Simulation summary

r²SCAN gives LaPd (space group P21/m) a bulk modulus K of 70 GPa.
AM05 gives NaBC (space group P-6m2) a bulk modulus K of 138 GPa.